First-principles data

orthorhombic IrZr (Pnma); r2SCAN; shear modulus 56 GPa; E-modulus 153 GPa
rhombohedral Ag5Sb4O12 (R3m); r2SCAN; shear modulus 65 GPa; E-modulus 168 GPa
tetragonal Ba4GeSiAs8 (I-4); r²SCAN+rVV10; shear modulus 25 GPa; E-modulus 64 GPa
orthorhombic Ta6TlS4 (Pmc21); r2SCAN; shear modulus 20 GPa; E-modulus 53 GPa
monoclinic NiLi2O3 (C2/c); r²SCAN+U; shear modulus 101 GPa; E-modulus 242 GPa
tetragonal HgLa2O2 (I4/mmm); r2SCAN; shear modulus 23 GPa; E-modulus 61 GPa
KLiAu (P4/nmm); r2SCAN; shear modulus 7 GPa; E-modulus 18 GPa
hexagonal Al3Hf3C5 (P63/mmc); r2SCAN; shear modulus 174 GPa; E-modulus 411 GPa